DFT results

We ran r2SCAN+rVV10 on SiH(NMe2)3 adsorbed on α-cristobalite SiO2(101) with 4.9 single silanols per nm² (not dissociated, surface concentration 0.61E14 cm-2) and found that its substrate deformation energy E_def,sub is 0.23 eV, its molecular deformation energy on adsorption is 0.10 eV, its interaction energy between the deformed adsorbate and the deformed surface is -1.29 eV and its non-local dispersion part of the adsorption energy is -0.49 eV.
We ran r2SCAN+rVV10 on RuO4/m-HfO2(-111) (clean surface) (not dissociated, surface concentration 0.76E14 cm-2) (remark: the gap nearly closes, so it's sensitive to the cell and method) and found that its substrate deformation energy E_def,sub is 0.24 eV, its molecular deformation energy on adsorption is 0.48 eV, its interaction energy between the deformed adsorbate and the deformed surface is -2.13 eV, its non-local dispersion part of the adsorption energy is -0.43 eV, its zero-point energy change upon adsorption (ΔZPE) is 0.02 eV and its maximum harmonic frequency of the adsorbate is 957 cm⁻¹.
When PCl3 adsorbed on the clean α-Al2O3(0001) surface (not dissociated, surface concentration 0.73E14 cm-2) is calculated with r2SCAN+rVV10 (remark: at best metastable, as a reacted form is lower in r2SCAN+rVV10), the substrate deformation energy E_def,sub is 0.10 eV, the molecular deformation energy on adsorption is 0.08 eV, the interaction energy between the deformed adsorbate and the deformed surface is -1.00 eV, the non-local dispersion part of the adsorption energy is -0.28 eV, the zero-point energy change upon adsorption (ΔZPE) is 0.03 eV and the maximum harmonic frequency of the adsorbate is 552 cm⁻¹.
We ran r2SCAN+rVV10 on Si(100)-(2×1) with one Br on each dimer atom, with adsorbed AlMe2Cl (not dissociated, surface concentration 0.85E14 cm-2) (remark: at best metastable, as a reacted form is lower in r2SCAN+rVV10) and found that its substrate deformation energy E_def,sub is 0.02 eV, its molecular deformation energy on adsorption is 0.03 eV, its interaction energy between the deformed adsorbate and the deformed surface is -0.50 eV and its non-local dispersion part of the adsorption energy is -0.26 eV.
When TiBr4 on 1 ML fcc-site H preadsorbed on Ru(0001) (not dissociated, surface concentration 0.99E14 cm-2) is calculated with r2SCAN+rVV10, the substrate deformation energy E_def,sub is 0.00 eV, the molecular deformation energy on adsorption is 0.00 eV, the interaction energy between the deformed adsorbate and the deformed surface is -0.58 eV, the non-local dispersion part of the adsorption energy is -0.46 eV, the zero-point energy change upon adsorption (ΔZPE) is 0.00 eV and the maximum harmonic frequency of the adsorbate is 396 cm⁻¹.
When AlMe2Cl adsorbed on the bare Mo(110) surface (not dissociated, surface concentration 0.89E14 cm-2) is calculated with r2SCAN+rVV10 (remark: at best metastable, as a reacted form is lower in r2SCAN+rVV10), the substrate deformation energy E_def,sub is 0.16 eV, the molecular deformation energy on adsorption is 0.70 eV, the interaction energy between the deformed adsorbate and the deformed surface is -3.16 eV and the non-local dispersion part of the adsorption energy is -0.54 eV.
We ran r2SCAN+rVV10 on HCl on anatase TiO2(101) with a fluorinated surface of 5.2 terminal F and 5.2 bridging F per nm² (not dissociated, surface concentration 0.86E14 cm-2) and found that its substrate deformation energy E_def,sub is 0.02 eV, its molecular deformation energy on adsorption is 0.00 eV, its interaction energy between the deformed adsorbate and the deformed surface is -0.23 eV, its non-local dispersion part of the adsorption energy is -0.11 eV, its zero-point energy change upon adsorption (ΔZPE) is 0.03 eV and its maximum harmonic frequency of the adsorbate is 2908 cm⁻¹.